{"compound": "CoNiSi3Ta(11-20) surface", "space_group": "No. 160", "system": "film 5.8 angstroms in thickness", "method": "HSE12s", "N(E) within ~0.2 eV of EF [states/eV per atom]": 0.293}
{"compound": "C4SiTaTi2(11-20) surface", "space_group": "No. 156", "system": "film 6.5 angstroms in thickness", "method": "r2SCAN+D3(BJ)", "N(E) within ~0.2 eV of EF [states/eV per atom]": 0.260}
{"compound": "Co3Fe2(0001) surface", "space_group": "No. 166", "system": "film 12.1 angstroms in thickness", "method": "LDA", "N(E) within ~0.2 eV of EF [states/eV per atom]": 0.989, "spin polarization near EF [%]": -64.72, "maximum local spin moment [μB]": 2.603, "E_MCA (positive: easy axis, negative: easy plane) [meV per atom]": 0.048, "mL (most magnetic element) [μB]": 0.055}
{"compound": "AsHf2(10-10) surface", "space_group": "No. 189", "system": "film 6.2 angstroms in thickness", "method": "r2SCAN", "N(E) within ~0.2 eV of EF [states/eV per atom]": 0.712}
{"compound": "MnP-type zirconium monotelluride(110) surface", "space_group": "No. 62", "system": "film 6.7 angstroms in thickness", "method": "r2SCAN+D3(BJ)-ATM+SOC", "remark": "doubtful: the cells may differ in a second way, such as a distortion that only some of them made, so their differences needn't come from the stated change", "N(E) within ~0.2 eV of EF [states/eV per atom]": 0.609}
{"compound": "Nb2Se", "system": "film with its surfaces parallel to the (100) planes, ca. 14 Å thick", "method": "PBEsol", "N(E) within ~0.2 eV of EF [states/eV per atom]": 0.527}
{"compound": "Ti5MnRh4", "space_group": "P4/mmm", "system": "(101) surface, 11.6 Å film", "method": "PBEsol", "N(E) within ~0.2 eV of EF [states/eV per atom]": 0.828, "spin polarization near EF [%]": 2.24, "maximum local spin moment [μB]": 0.656}
{"compound": "Mg2ScPd2", "space_group": "P-3m1", "system": "(10-11) surface, 12.7 Å film", "method": "HISS", "N(E) within ~0.2 eV of EF [states/eV per atom]": 0.460}